Computed values

compound & symmetry & system & method & remark & result \\
\hline
ordered AlAs₀.₇₅Sb₀.₂₅ & I2₁2₁2₁, no. 24 & neutral Al-site vacancy (V_Al) (next to 2 As and 2 Sb), 32-atom simulation cell, with respect to the elemental phases & BEEF-vdW & doubtful: it includes the strain energy of another functional's geometry & E_form 2.53 eV \\
Ag8 Ni1 & I4/mmm, no. 139 & (110) slab, t_film = 6.0 Å & DFT (LDA) & doubtful: it includes the strain energy of another functional's geometry & surface energy γ 1.41 J m-2 \\
Ba3 Ge2 In2 & Immm, no. 71 & (100) slab, t_film = 11.2 Å & hybrid DFT (HSE06) & - & computed band gap Eg 0.00 eV \\
ordered CdS₀.₂Te₀.₈ & Cm, no. 8 & neutral Cd-site vacancy (V_Cd) (site 3 of 5), 30-atom supercell & HISS & doubtful & cell spin magnetic moment 2 Bohr magnetons \\
Cr1 Mn2 Si1 & Fm3̄m, no. 225 & (110) slab, t_film = 5.9 Å & DFT (PBEsol) & doubtful & WF 4.92 eV \\
HfZrBi & I4mm & (110) surface, 5.3 Å film & DFT (r2SCAN) & doubtful & density of states within about 0.2 eV of the Fermi energy 1.007 states/eV per atom \\
Al4 Ca3 Sn2 & P31m, no. 157 & - & DFT (r2SCAN) & - & density of states within about 0.4 eV of the Fermi energy 0.312 states/eV per atom \\
BaRhZn2 & R3m & Fe substituting for Rh, 1 in 8 & DFT (r2SCAN) & - & density of states within about 0.4 eV of the Fermi energy 0.503 states/eV per atom; spin polarisation in the vicinity of the Fermi level -3.73 %; cell spin magnetic moment 2.814 Bohr magnetons; max. atomic spin moment ms 2.858 Bohr magnetons \\
In7P5As2 & I-4m2 & Zn substituting for In (site 2 of 4), 1 in 14 & DFT (r2SCAN) & - & a-axis length 4.174 Å; unit-cell edge length c 41.87 Å; average distance from the dopant site to its 4 nearest neighbors 2.444 Å; atomic volume change ΔΩ/Ω0 -1.754 % \\
Mo₂C (dimolybdenum carbide) & P3̄1m, no. 162 & (101̄0) slab, t_film = 13.5 Å & DFT (r2SCAN) & - & mean NN distance 2.076 Å; film thickness measured between the outermost atomic centers 12.07 Å; minimum interatomic distance 1.995 Å \\
Ag2 Ge1 Hg1 S2 Te2 & Fmm2, no. 42 & (110) slab, t_film = 12.0 Å & DFT (PBEsol) & - & electron affinity 4.33 eV \\
Ag12Ga3Sn & P4/mmm & Li substituting for Ga (site 2 of 2), 1 in 6 & DFT (PBEsol) & doubtful: the k-mesh, or the interpolation on it, may be too coarse & density of states within about 0.4 eV of the Fermi energy 0.333 states/eV per atom \\